Calculated properties

## Hf2ZrN2 (R3m), at 10 GPa
r2SCAN-L results
density of electronic states g(E) within roughly 0.2 eV on either side of the Fermi level: 0.323 states/eV per atom

## OsSe<sub>2</sub>Br<sub>12</sub> (C2/m)
HSE12s results
maximum site-projected spin moment: 1.505 μ_B

## MoPd<sub>8</sub> intermetallic (I4/mmm), biaxially strained by -0.75% in the (001) plane
HSE results
calculated E<sub>gap</sub>: 0.00 eV

## cobalt aluminum silicide (Co<sub>4</sub>Al<sub>3</sub>Si) (P4/mmm), under 5 GPa pressure
GGA-PBEsol results
volume per atom: 10.8 Å³/atom